Simulation summary

Calculations on Bi2Ge2O7 (No. 12) (at the lattice parameters of Bi2Si2O7) with HSE yield a calculated energy gap of 3.1 eV.